CsLi2Bi (space group Pmmn) | DFT-PBEsol | mean electron mass 0.13 electron masses